Relaxed structures from a DFT study of Cu on Si's site at the Si core of the basal 90° Shockley partial in SiC (P63mc)

They can include metastable forms and reference structures, such as a clean host or a free molecule. Learned potentials proposed many of the starting structures, and made any amorphous part.

The defect in the dipole's cell (C448CuSi447, charge -2, net moment 1 μB), relaxed in r2SCAN:
896
Lattice="19.5304 -20.1947 -1.4829 17.7455 20.1947 1.5496 0 0 12.3107" pbc="T T T"
C 7.014 -2.977 -0.084
Si 5.335 -2.252 -0.101
C 19.1 -17.969 -0.018
Si 20.895 -17.345 -0.025
C 20.981 -15.45 -0.004
C 15.689 -15.426 0.005
Si 17.458 -14.803 0.004
Si 22.773 -14.825 -0.001
C 17.499 -12.908 0.019
C 22.814 -12.92 0.021
Si 15.735 -12.277 0.023
Si 21.041 -12.283 0.021
Si 26.389 -12.313 0.043
C 10.43 -10.414 0.029
C 15.738 -10.397 0.036
C 21.055 -10.389 0.036
C 26.401 -10.398 0.047
Si 13.964 -9.781 0.037
Si 19.275 -9.757 0.039
Si 24.622 -9.742 0.042
C 8.651 -7.948 0.006
Si 10.424 -7.357 0.039
C 31.826 -5.328 0.041
Si 6.938 -4.851 -0.032
Si 28.19 -4.574 0.042
C 33.75 -2.817 0.015
C 28.189 -2.608 0.024
Si 31.98 -2.155 0.014
C 13.945 -7.901 0.052
C 19.256 -7.862 0.054
C 24.622 -7.828 0.052
C 29.982 -7.837 0.056
Si 15.701 -7.258 0.057
Si 21.031 -7.222 0.055
Si 26.404 -7.166 0.052
C 10.416 -5.506 0.061
C 15.65 -5.375 0.077
C 20.98 -5.335 0.067
C 26.392 -5.246 0.058
Si 12.144 -4.819 0.081
Si 17.401 -4.724 0.076
Si 22.754 -4.675 0.066
C 12.087 -2.933 0.126
C 17.282 -2.833 0.093
C 22.645 -2.797 0.07
Si 15.489 -2.218 0.11
Si 20.817 -2.172 0.077
Si 26.224 -2.055 0.094
C 15.252 -0.333 0.136
C 20.568 -0.293 0.089
Si 18.777 0.324 0.098
Si 24.012 0.374 0.096
Si 10.324 -2.407 0.153
C 25.796 -0.223 0.206
Si 13.43 0.278 0.187
C 9.898 -0.573 0.449
C 8.31 -0.557 1.1
Si 7.893 -2.39 1.441
C 2.929 -0.316 1.422
C 29.638 -0.192 1.439
Si 4.757 0.294 1.371
C 4.935 2.185 1.434
Si 6.775 2.768 1.439
Si 18.238 -17.334 1.526
C 23.654 -15.471 1.534
C 18.326 -15.441 1.54
Si 14.826 -14.781 1.546
Si 20.106 -14.811 1.539
Si 7.77 -7.348 1.539
C 7.783 -5.491 1.521
C 4.439 -2.872 1.451
Si 2.714 -2.212 1.458
Si 34.675 -2.187 1.547
Si 29.214 -2.04 1.54
C 34.884 -0.293 1.525
Si 36.68 0.333 1.522
Si 31.409 0.38 1.502
C 31.59 2.272 1.539
Si 33.354 2.878 1.541
C 6.818 4.676 1.493
C 12.21 9.773 1.55
Si 10.433 10.434 1.544
C 15.803 12.309 1.533
C 21.102 12.289 1.535
Si 17.586 12.933 1.53
Si 22.874 12.89 1.536
Si 12.248 12.969 1.534
C 17.648 14.826 1.512
C 22.911 14.768 1.513
Si 14.106 15.482 1.515
Si 19.437 15.454 1.505
C 19.557 17.352 1.476
Si 17.812 17.997 1.482
C 14.856 -12.895 1.559
C 20.151 -12.912 1.557
C 25.488 -12.945 1.575
Si 13.089 -12.276 1.562
Si 18.382 -12.283 1.561
Si 23.712 -12.292 1.565
C 13.089 -10.407 1.573
C 18.39 -10.394 1.575
C 23.727 -10.388 1.578
Si 11.314 -9.809 1.571
Si 16.615 -9.765 1.578
Si 21.944 -9.75 1.579
Si 27.293 -9.743 1.588
C 11.305 -7.945 1.578
C 16.593 -7.875 1.594
C 21.933 -7.849 1.592
C 27.301 -7.817 1.591
Si 13.058 -7.299 1.592
Si 18.358 -7.239 1.595
Si 23.713 -7.202 1.593
Si 29.085 -7.169 1.589
C 13.024 -5.424 1.616
C 18.302 -5.353 1.611
C 23.674 -5.311 1.603
C 29.102 -5.24 1.582
Si 9.546 -4.916 1.601
Si 14.759 -4.752 1.621
Si 20.065 -4.706 1.608
Si 30.931 -4.661 1.574
Si 25.452 -4.634 1.607
C 14.656 -2.859 1.649
C 19.942 -2.817 1.618
C 31.011 -2.765 1.556
C 25.354 -2.743 1.626
Si 18.136 -2.197 1.63
Si 23.485 -2.14 1.615
C 17.912 -0.313 1.64
C 23.196 -0.269 1.648
Si 21.41 0.339 1.629
C 10.509 2.085 1.645
C 15.934 2.203 1.636
C 21.237 2.237 1.62
C 26.42 2.397 1.622
Si 12.305 2.768 1.64
Si 17.701 2.837 1.62
Si 22.979 2.881 1.614
Si 28.157 3.013 1.559
C 12.236 4.671 1.598
C 17.61 4.729 1.599
C 22.911 4.774 1.599
C 28.173 4.871 1.563
Si 8.626 5.287 1.558
Si 14.022 5.33 1.596
Si 19.378 5.367 1.594
Si 24.657 5.436 1.593
Si 29.941 5.446 1.561
C 8.636 7.218 1.552
C 13.992 7.238 1.574
C 19.336 7.264 1.577
C 24.639 7.311 1.579
C 29.953 7.32 1.572
Si 12.206 7.862 1.566
Si 17.559 7.88 1.573
Si 22.866 7.902 1.577
Si 28.177 7.918 1.573
C 17.551 9.773 1.555
C 22.857 9.777 1.562
Si 15.778 10.407 1.55
Si 21.09 10.401 1.555
Si 26.399 10.382 1.568
C 9.56 -3.086 1.664
Si 12.873 -2.26 1.674
Si 16.107 0.309 1.663
C 12.577 -0.377 1.755
Si 26.618 0.532 1.79
Si 10.708 0.185 1.887
Si 7.492 0.208 2.748
C 5.619 -0.358 2.88
Si 28.782 0.534 2.949
Si 6.938 -4.851 3.046
C 7.014 -2.977 2.993
Si 5.335 -2.252 2.977
C 32.249 -0.267 3.045
Si 2.068 0.322 2.972
C 7.683 2.106 2.968
C 2.236 2.214 2.993
Si 4.051 2.827 2.982
Si 5.928 5.334 3.034
C 20.292 14.811 3.049
Si 22.073 15.425 3.043
Si 16.782 15.466 3.049
C 16.903 17.363 3.028
C 19.097 -17.97 3.063
Si 20.894 -17.345 3.055
C 20.98 -15.451 3.075
C 15.685 -15.427 3.082
Si 17.456 -14.804 3.082
Si 22.772 -14.826 3.077
C 17.498 -12.909 3.097
C 22.814 -12.921 3.1
Si 15.733 -12.28 3.101
Si 21.04 -12.285 3.1
Si 26.389 -12.312 3.12
C 10.43 -10.416 3.107
C 15.737 -10.398 3.114
C 21.054 -10.391 3.115
C 26.401 -10.397 3.124
Si 13.964 -9.782 3.116
Si 19.274 -9.758 3.118
Si 24.622 -9.744 3.12
C 8.651 -7.948 3.084
C 13.945 -7.901 3.13
C 19.254 -7.864 3.132
C 24.621 -7.832 3.129
C 29.978 -7.83 3.128
Si 10.424 -7.357 3.116
Si 15.701 -7.259 3.136
Si 21.028 -7.226 3.133
Si 26.404 -7.17 3.132
C 10.416 -5.506 3.138
C 20.974 -5.339 3.146
C 26.39 -5.255 3.14
C 31.821 -5.324 3.113
Si 22.745 -4.687 3.144
Si 28.184 -4.565 3.117
C 33.745 -2.816 3.089
C 28.176 -2.597 3.098
Si 31.972 -2.151 3.085
Si 34.032 0.346 3.063
C 34.204 2.237 3.078
C 29.002 2.397 3.08
Si 9.544 2.692 3.136
Si 30.754 2.934 3.079
C 9.526 4.625 3.115
C 14.933 4.71 3.14
C 20.268 4.745 3.136
C 25.536 4.84 3.132
C 30.81 4.814 3.096
Si 11.32 5.295 3.128
Si 16.71 5.353 3.134
Si 22.026 5.387 3.133
Si 27.293 5.463 3.107
C 11.31 7.218 3.107
C 16.67 7.253 3.115
C 21.992 7.277 3.117
C 27.292 7.329 3.111
Si 9.531 7.865 3.092
Si 14.886 7.871 3.11
Si 20.219 7.886 3.113
Si 25.517 7.914 3.115
C 9.538 9.785 3.081
C 14.884 9.771 3.092
C 20.207 9.773 3.096
C 25.512 9.779 3.107
Si 13.108 10.413 3.087
Si 18.439 10.405 3.091
Si 23.74 10.391 3.098
C 13.133 12.322 3.073
C 18.46 12.302 3.072
C 23.742 12.266 3.08
Si 14.924 12.943 3.07
Si 20.236 12.921 3.07
C 14.984 14.837 3.055
C 15.65 -5.375 3.155
Si 12.144 -4.819 3.159
Si 17.401 -4.724 3.155
C 12.087 -2.933 3.204
C 17.284 -2.833 3.172
C 22.621 -2.801 3.154
Si 10.324 -2.407 3.231
Si 15.49 -2.218 3.188
Si 20.798 -2.181 3.161
Si 26.21 -2.052 3.171
C 15.253 -0.333 3.214
C 20.552 -0.301 3.167
Si 18.762 0.323 3.175
Si 24.015 0.369 3.185
C 13.243 2.17 3.191
C 18.596 2.218 3.163
C 23.849 2.269 3.157
Si 15.021 2.817 3.172
Si 20.352 2.854 3.154
Si 25.556 2.968 3.154
C 25.781 -0.217 3.281
Si 13.43 0.278 3.266
C 9.898 -0.573 3.527
C 8.31 -0.557 4.177
Si 4.757 0.294 4.448
C 4.439 -2.873 4.529
Si 7.893 -2.39 4.519
Si 2.715 -2.212 4.535
C 2.93 -0.316 4.5
C 29.65 -0.202 4.501
C 4.935 2.185 4.512
Si 6.776 2.768 4.516
C 18.003 19.893 4.544
Si 18.23 -17.336 4.605
C 23.654 -15.471 4.612
C 18.321 -15.444 4.619
Si 14.821 -14.785 4.623
Si 20.103 -14.813 4.618
C 14.854 -12.899 4.637
C 20.149 -12.914 4.636
Si 13.087 -12.281 4.64
Si 18.38 -12.284 4.639
Si 23.712 -12.292 4.643
Si 11.314 -9.808 4.647
Si 7.77 -7.349 4.616
C 7.783 -5.492 4.599
Si 30.93 -4.663 4.648
C 31.009 -2.769 4.629
Si 34.67 -2.186 4.623
Si 29.215 -2.044 4.612
C 34.87 -0.292 4.611
Si 36.673 0.333 4.604
Si 31.403 0.377 4.573
C 31.581 2.27 4.614
Si 33.347 2.876 4.618
Si 28.148 3.012 4.625
C 6.818 4.676 4.571
C 28.172 4.869 4.639
Si 8.626 5.287 4.636
Si 29.939 5.443 4.636
C 8.635 7.217 4.63
C 29.952 7.317 4.648
Si 12.205 7.863 4.644
C 12.208 9.774 4.627
C 17.551 9.773 4.633
C 22.857 9.775 4.638
Si 10.431 10.437 4.619
Si 15.779 10.407 4.628
Si 21.09 10.401 4.632
Si 26.399 10.381 4.645
C 15.804 12.308 4.611
C 21.102 12.289 4.613
Si 17.587 12.933 4.608
Si 22.874 12.89 4.614
Si 12.246 12.972 4.608
C 17.649 14.826 4.59
C 22.911 14.768 4.591
Si 14.103 15.484 4.59
Si 19.438 15.454 4.583
C 19.558 17.352 4.555
Si 17.812 17.997 4.561
C 25.488 -12.946 4.652
C 13.089 -10.41 4.651
C 18.39 -10.396 4.654
C 23.727 -10.389 4.656
Si 16.614 -9.767 4.657
Si 21.944 -9.751 4.657
Si 27.293 -9.744 4.667
C 11.306 -7.944 4.655
C 16.592 -7.876 4.672
C 21.932 -7.851 4.669
C 27.3 -7.818 4.67
Si 13.058 -7.299 4.67
Si 18.358 -7.24 4.674
Si 23.713 -7.205 4.67
Si 29.084 -7.17 4.664
C 13.024 -5.424 4.694
C 18.301 -5.354 4.69
C 23.673 -5.315 4.679
C 29.101 -5.241 4.655
Si 9.546 -4.917 4.678
Si 14.759 -4.751 4.699
Si 20.065 -4.708 4.691
Si 25.45 -4.637 4.686
C 9.56 -3.086 4.742
C 14.656 -2.859 4.727
C 19.942 -2.818 4.705
C 25.348 -2.746 4.707
Si 18.136 -2.197 4.713
Si 23.479 -2.15 4.698
C 17.913 -0.314 4.722
C 23.164 -0.282 4.683
Si 16.108 0.309 4.744
Si 21.393 0.339 4.705
C 10.509 2.085 4.723
C 15.935 2.203 4.715
C 21.233 2.235 4.693
C 26.412 2.402 4.692
Si 12.305 2.768 4.718
Si 17.702 2.837 4.702
Si 22.974 2.881 4.692
C 12.236 4.671 4.676
C 17.611 4.729 4.677
C 22.911 4.772 4.673
Si 14.022 5.33 4.674
Si 19.379 5.366 4.673
Si 24.656 5.435 4.668
C 13.992 7.238 4.652
C 19.337 7.263 4.654
C 24.639 7.31 4.656
Si 17.559 7.88 4.651
Si 22.867 7.901 4.652
Si 28.176 7.915 4.652
Si 12.873 -2.26 4.752
C 12.578 -0.377 4.833
Si 26.626 0.54 4.841
Si 10.708 0.185 4.965
Si 7.492 0.208 5.826
C 5.62 -0.358 5.958
Si 2.069 0.322 6.049
Si 28.767 0.528 5.966
C 7.684 2.105 6.045
C 19.096 -17.971 6.139
Si 20.893 -17.346 6.131
Si 6.938 -4.851 6.123
C 7.014 -2.977 6.071
Si 5.335 -2.252 6.055
C 32.206 -0.267 6.141
C 2.237 2.214 6.07
C 28.989 2.382 6.149
Si 4.051 2.827 6.06
Si 5.928 5.334 6.112
C 13.132 12.324 6.149
C 18.46 12.303 6.15
Si 14.923 12.944 6.147
Si 20.236 12.921 6.148
C 14.982 14.839 6.131
C 20.292 14.811 6.126
Si 22.073 15.425 6.121
Si 16.781 15.466 6.125
C 16.899 17.364 6.105
C 20.98 -15.452 6.152
C 15.676 -15.434 6.16
Si 17.45 -14.808 6.16
Si 22.772 -14.826 6.155
C 17.495 -12.912 6.175
C 22.814 -12.921 6.177
Si 15.73 -12.284 6.179
Si 21.04 -12.284 6.178
Si 26.389 -12.313 6.198
C 10.431 -10.414 6.182
C 15.736 -10.401 6.193
C 21.054 -10.39 6.193
C 26.401 -10.398 6.202
Si 13.963 -9.783 6.193
Si 19.274 -9.759 6.195
Si 24.622 -9.743 6.199
C 8.651 -7.949 6.161
C 13.945 -7.902 6.207
C 19.255 -7.864 6.21
C 24.621 -7.83 6.208
C 29.981 -7.837 6.2
Si 10.424 -7.357 6.193
Si 15.701 -7.259 6.213
Si 21.029 -7.226 6.211
Si 26.404 -7.17 6.212
C 10.416 -5.507 6.216
C 15.65 -5.375 6.233
C 20.976 -5.341 6.226
C 26.391 -5.253 6.22
C 31.822 -5.325 6.188
Si 12.144 -4.819 6.236
Si 17.401 -4.724 6.234
Si 22.75 -4.688 6.223
Si 28.185 -4.576 6.191
C 22.638 -2.816 6.238
C 33.741 -2.813 6.165
C 28.176 -2.611 6.17
Si 20.814 -2.179 6.247
Si 31.967 -2.154 6.159
Si 26.211 -2.052 6.245
Si 34.01 0.344 6.151
Si 23.961 0.351 6.225
C 18.601 2.219 6.242
C 34.19 2.235 6.158
C 23.84 2.263 6.227
Si 9.545 2.692 6.214
Si 20.361 2.85 6.24
Si 30.741 2.929 6.153
Si 25.541 2.977 6.219
C 9.527 4.625 6.193
C 14.934 4.71 6.218
C 20.271 4.744 6.214
C 25.533 4.842 6.209
C 30.804 4.808 6.172
Si 11.32 5.295 6.206
Si 16.711 5.353 6.213
Si 22.027 5.395 6.209
Si 27.294 5.452 6.188
C 11.31 7.218 6.184
C 16.671 7.253 6.192
C 21.991 7.284 6.191
C 27.294 7.322 6.192
Si 9.531 7.864 6.169
Si 14.886 7.871 6.188
Si 20.219 7.888 6.19
Si 25.519 7.912 6.193
C 9.538 9.784 6.157
C 14.884 9.771 6.169
C 20.207 9.775 6.174
C 25.513 9.777 6.184
Si 13.108 10.414 6.163
Si 18.439 10.406 6.169
Si 23.74 10.388 6.176
C 23.742 12.264 6.157
C 12.087 -2.933 6.281
C 17.282 -2.833 6.252
Si 10.324 -2.407 6.309
Si 15.489 -2.217 6.267
C 15.254 -0.333 6.294
C 20.562 -0.297 6.253
C 25.749 -0.222 6.314
Si 13.431 0.278 6.344
Si 18.771 0.324 6.259
C 13.244 2.17 6.269
Si 15.021 2.817 6.25
C 9.898 -0.574 6.604
C 8.31 -0.557 7.255
Si 4.758 0.294 7.526
C 4.439 -2.873 7.606
Si 7.893 -2.391 7.596
Si 2.715 -2.212 7.613
C 2.931 -0.316 7.577
C 29.477 -0.199 7.61
C 4.936 2.185 7.589
Si 6.776 2.768 7.594
C 6.818 4.676 7.649
C 19.557 17.352 7.632
Si 17.811 17.996 7.638
C 18.005 19.892 7.62
Si 18.231 -17.337 7.679
C 23.654 -15.471 7.689
C 18.322 -15.444 7.694
Si 14.812 -14.797 7.702
Si 20.103 -14.813 7.694
C 14.849 -12.907 7.715
C 20.149 -12.913 7.713
C 25.488 -12.946 7.73
Si 13.085 -12.281 7.716
Si 18.379 -12.284 7.716
Si 23.712 -12.292 7.721
C 13.088 -10.41 7.727
C 18.39 -10.395 7.731
C 23.728 -10.388 7.734
Si 11.314 -9.808 7.725
Si 16.615 -9.766 7.733
Si 21.947 -9.748 7.734
Si 27.293 -9.747 7.744
C 11.305 -7.944 7.733
C 16.593 -7.876 7.749
C 21.938 -7.845 7.748
C 27.303 -7.824 7.746
Si 7.77 -7.349 7.694
Si 13.058 -7.299 7.747
Si 23.719 -7.194 7.75
Si 29.09 -7.184 7.736
C 7.783 -5.492 7.677
C 29.112 -5.268 7.721
Si 30.932 -4.669 7.723
C 31.011 -2.766 7.701
Si 34.669 -2.186 7.7
Si 29.21 -2.085 7.687
C 23.17 -0.338 7.699
C 34.875 -0.294 7.681
Si 36.675 0.332 7.678
Si 31.33 0.379 7.661
C 31.552 2.263 7.695
Si 33.332 2.87 7.697
Si 28.135 2.96 7.707
C 22.909 4.794 7.741
C 28.168 4.834 7.722
Si 8.626 5.287 7.714
Si 29.931 5.428 7.714
C 8.636 7.217 7.707
C 13.992 7.238 7.729
C 19.338 7.263 7.732
C 24.641 7.314 7.734
C 29.95 7.307 7.726
Si 12.206 7.862 7.721
Si 17.561 7.88 7.728
Si 22.868 7.899 7.73
Si 28.179 7.919 7.728
C 12.209 9.773 7.704
C 17.551 9.773 7.71
C 22.857 9.775 7.716
Si 10.433 10.434 7.694
Si 15.778 10.407 7.705
Si 21.09 10.4 7.71
Si 26.399 10.38 7.722
C 15.803 12.309 7.688
C 21.102 12.289 7.69
Si 17.586 12.933 7.685
Si 22.874 12.889 7.691
Si 12.247 12.97 7.684
C 17.648 14.826 7.667
C 22.911 14.767 7.668
Si 14.103 15.484 7.666
Si 19.437 15.454 7.66
Si 18.359 -7.239 7.751
C 13.024 -5.424 7.771
C 18.303 -5.353 7.768
C 23.687 -5.296 7.762
Si 9.546 -4.917 7.756
Si 14.759 -4.752 7.777
Si 20.066 -4.706 7.768
Si 25.474 -4.617 7.775
C 9.56 -3.086 7.819
C 14.655 -2.859 7.805
C 19.943 -2.817 7.782
C 25.415 -2.703 7.82
Si 12.873 -2.26 7.829
Si 18.138 -2.197 7.79
Si 23.51 -2.127 7.792
C 17.918 -0.313 7.803
Si 16.111 0.309 7.822
Si 21.439 0.335 7.801
C 10.509 2.085 7.8
C 15.937 2.203 7.793
C 21.25 2.235 7.777
C 26.39 2.394 7.768
Si 12.305 2.768 7.796
Si 17.705 2.837 7.78
Si 22.993 2.898 7.785
C 12.236 4.671 7.754
C 17.613 4.729 7.755
Si 14.022 5.33 7.751
Si 19.382 5.366 7.751
Si 24.66 5.439 7.752
C 12.577 -0.377 7.911
Si 10.708 0.185 8.043
Si 25.988 0.609 7.968
Si 7.492 0.208 8.903
C 5.62 -0.358 9.035
C 7.014 -2.977 9.149
Si 5.335 -2.252 9.132
Si 2.07 0.322 9.126
C 7.684 2.106 9.123
C 2.237 2.213 9.147
Si 4.051 2.827 9.137
C 19.097 -17.971 9.214
Si 20.894 -17.345 9.208
C 20.98 -15.451 9.229
C 15.681 -15.43 9.237
Si 17.453 -14.805 9.236
Si 22.772 -14.825 9.232
C 8.651 -7.948 9.239
Si 6.938 -4.851 9.201
C 33.742 -2.814 9.243
Si 31.968 -2.157 9.239
C 32.213 -0.269 9.192
Si 34.015 0.343 9.212
Si 28.73 0.426 9.198
C 34.192 2.234 9.23
Si 30.714 2.899 9.242
Si 5.928 5.334 9.189
Si 9.531 7.864 9.247
C 9.539 9.784 9.235
C 14.884 9.771 9.247
Si 13.107 10.413 9.241
Si 18.44 10.406 9.246
C 13.132 12.323 9.226
C 18.459 12.303 9.227
C 23.742 12.264 9.235
Si 14.923 12.944 9.224
Si 20.236 12.921 9.225
C 14.981 14.839 9.208
C 20.292 14.811 9.204
Si 22.073 15.424 9.199
Si 16.781 15.466 9.203
C 16.899 17.364 9.182
C 17.497 -12.911 9.252
C 22.814 -12.921 9.255
Si 15.731 -12.282 9.254
Si 21.041 -12.283 9.255
Si 26.389 -12.313 9.276
C 10.431 -10.413 9.263
C 15.736 -10.4 9.268
C 21.055 -10.388 9.27
C 26.402 -10.398 9.28
Si 13.963 -9.782 9.27
Si 19.275 -9.757 9.272
Si 24.622 -9.742 9.276
C 13.945 -7.901 9.284
C 19.257 -7.861 9.287
C 24.624 -7.829 9.286
C 29.98 -7.836 9.283
Si 10.424 -7.357 9.271
Si 15.701 -7.258 9.29
Si 21.032 -7.221 9.289
Si 26.408 -7.174 9.288
C 10.416 -5.507 9.293
C 15.65 -5.375 9.311
C 20.981 -5.334 9.302
C 26.411 -5.262 9.296
C 31.822 -5.326 9.266
Si 12.144 -4.819 9.314
Si 17.401 -4.724 9.311
Si 22.754 -4.671 9.304
Si 28.229 -4.628 9.274
C 17.282 -2.833 9.328
C 22.634 -2.794 9.316
C 28.284 -2.727 9.259
Si 15.489 -2.218 9.344
Si 20.816 -2.172 9.319
Si 26.461 -2.078 9.326
C 20.575 -0.296 9.333
Si 18.783 0.325 9.337
Cu 24.056 0.464 9.259
C 13.244 2.17 9.346
C 18.605 2.22 9.319
C 28.938 2.308 9.253
C 23.857 2.438 9.325
Si 9.544 2.692 9.291
Si 15.022 2.817 9.328
Si 20.368 2.85 9.314
Si 25.545 3.008 9.33
C 9.527 4.625 9.271
C 14.934 4.71 9.295
C 20.273 4.745 9.292
C 30.787 4.786 9.253
C 25.561 4.875 9.294
Si 11.321 5.295 9.283
Si 16.712 5.353 9.29
Si 22.032 5.391 9.291
Si 27.305 5.471 9.263
C 11.311 7.218 9.262
C 16.671 7.253 9.27
C 21.993 7.282 9.272
C 27.303 7.336 9.265
Si 14.887 7.871 9.265
Si 20.22 7.887 9.268
Si 25.522 7.913 9.271
C 20.207 9.774 9.251
C 25.514 9.779 9.262
Si 23.74 10.389 9.253
C 12.086 -2.933 9.359
Si 10.324 -2.407 9.386
C 15.254 -0.333 9.37
C 26.867 -0.201 9.395
Si 13.431 0.278 9.421
C 9.898 -0.573 9.682
C 8.31 -0.557 10.333
Si 4.758 0.294 10.603
C 4.439 -2.873 10.684
Si 7.893 -2.39 10.674
Si 2.714 -2.212 10.69
C 2.931 -0.316 10.655
C 29.633 -0.227 10.693
Si 31.4 0.371 10.741
C 4.936 2.185 10.667
Si 6.776 2.768 10.672
C 6.818 4.676 10.726
C 17.648 14.826 10.745
C 22.911 14.767 10.746
Si 14.103 15.483 10.745
Si 19.437 15.454 10.738
C 19.557 17.351 10.709
Si 17.811 17.996 10.715
C 18.006 19.892 10.695
Si 18.236 -17.334 10.757
C 23.654 -15.471 10.766
C 18.324 -15.442 10.772
Si 14.829 -14.778 10.781
Si 20.105 -14.812 10.771
C 14.858 -12.894 10.794
C 20.15 -12.912 10.79
C 25.488 -12.945 10.808
Si 13.09 -12.276 10.796
Si 18.381 -12.283 10.793
Si 23.712 -12.292 10.798
C 13.089 -10.407 10.806
C 18.39 -10.394 10.808
C 23.728 -10.388 10.811
Si 11.314 -9.807 10.804
Si 16.615 -9.765 10.81
Si 21.947 -9.747 10.812
Si 27.294 -9.746 10.823
C 11.306 -7.944 10.811
C 16.593 -7.875 10.826
C 21.938 -7.844 10.825
C 27.303 -7.823 10.827
Si 7.77 -7.349 10.772
Si 13.058 -7.299 10.825
Si 18.359 -7.238 10.828
Si 23.72 -7.192 10.826
Si 29.091 -7.184 10.828
C 7.783 -5.492 10.754
C 13.024 -5.424 10.849
C 18.303 -5.353 10.845
C 23.689 -5.294 10.835
C 29.116 -5.268 10.826
Si 9.546 -4.917 10.834
Si 20.067 -4.704 10.843
Si 30.94 -4.675 10.811
Si 25.472 -4.607 10.826
C 31.032 -2.781 10.797
C 25.415 -2.687 10.821
Si 34.671 -2.187 10.778
Si 23.514 -2.086 10.826
Si 29.248 -2.088 10.788
C 34.874 -0.293 10.753
Si 36.676 0.332 10.752
C 31.571 2.264 10.771
Si 22.99 2.901 10.846
Si 33.343 2.874 10.771
Si 28.151 3.013 10.806
C 12.236 4.671 10.831
C 17.613 4.729 10.832
C 22.907 4.8 10.846
C 28.177 4.868 10.797
Si 8.626 5.287 10.791
Si 14.022 5.33 10.829
Si 19.382 5.367 10.827
Si 24.658 5.443 10.826
Si 29.94 5.442 10.797
C 8.636 7.218 10.785
C 13.992 7.238 10.807
C 19.338 7.264 10.81
C 24.641 7.318 10.813
C 29.954 7.316 10.805
Si 12.206 7.862 10.799
Si 17.56 7.88 10.806
Si 22.867 7.9 10.811
Si 28.18 7.921 10.806
C 12.209 9.773 10.782
C 17.551 9.774 10.788
C 22.856 9.776 10.795
Si 10.433 10.434 10.774
Si 15.778 10.407 10.783
Si 21.09 10.401 10.788
Si 26.399 10.382 10.801
C 15.803 12.309 10.766
C 21.101 12.289 10.768
Si 17.586 12.933 10.763
Si 22.874 12.89 10.769
Si 12.246 12.969 10.763
Si 14.759 -4.751 10.854
C 9.56 -3.086 10.897
C 14.655 -2.859 10.882
C 19.943 -2.816 10.855
Si 12.873 -2.26 10.907
Si 18.138 -2.196 10.865
C 17.917 -0.313 10.876
C 23.208 -0.278 10.91
Si 16.111 0.309 10.898
Si 21.466 0.341 10.859
C 10.509 2.085 10.878
C 15.937 2.203 10.869
C 21.248 2.24 10.855
C 26.418 2.406 10.873
Si 12.305 2.768 10.873
Si 17.705 2.837 10.855
C 12.577 -0.377 10.988
Si 10.708 0.185 11.12
Si 26.698 0.584 11.129
Si 7.492 0.208 11.981
C 5.619 -0.358 12.113
Si 2.069 0.322 12.203
Si 28.823 0.558 12.205
C 7.683 2.106 12.201
C 2.237 2.214 12.224
Si 4.051 2.827 12.214
C 32.246 -0.27 12.278
Si 34.031 0.345 12.295
C 34.2 2.237 12.307
C 29.021 2.414 12.325
Si 30.765 2.945 12.321
C 9.526 4.625 12.348
C 30.815 4.82 12.331
Si 5.928 5.334 12.267
Si 27.294 5.464 12.341
C 11.311 7.218 12.34
C 16.671 7.254 12.347
C 27.294 7.33 12.343
Si 9.531 7.865 12.325
Si 14.886 7.871 12.343
Si 20.218 7.89 12.347
Si 25.518 7.916 12.349
C 9.539 9.784 12.314
C 14.884 9.771 12.325
C 20.206 9.776 12.329
C 25.513 9.78 12.341
Si 13.107 10.414 12.319
Si 18.439 10.407 12.324
Si 23.739 10.39 12.331
C 13.131 12.324 12.305
C 18.459 12.303 12.305
C 23.742 12.265 12.313
Si 14.923 12.943 12.302
Si 20.236 12.921 12.303
C 14.982 14.839 12.286
C 20.292 14.811 12.281
Si 22.073 15.425 12.276
Si 16.781 15.466 12.281
C 16.9 17.363 12.259
C 13.244 2.17 12.424
C 18.601 2.219 12.396
C 23.852 2.276 12.397
Si 9.544 2.692 12.369
Si 15.021 2.817 12.404
Si 20.36 2.852 12.383
Si 25.551 2.977 12.401
C 14.934 4.71 12.372
C 20.27 4.746 12.371
C 25.538 4.845 12.368
Si 11.32 5.295 12.361
Si 16.711 5.353 12.367
Si 22.025 5.398 12.37
C 21.989 7.287 12.355
C 18.005 19.893 13.772
